r2SCAN run on V_O–H complex near the a-Al2O3/bixbyite In2O3(001) interface, 4.7 Å from interface 1, on the bixbyite In2O3 side (remark: one site in one model; the passivant doesn't stay bonded at the defect; its depth differs with its charge; the same calculation in HSE06 missed its lab check) finished: ε(+3/+1) above EV of bixbyite In2O3 = 1.31 eV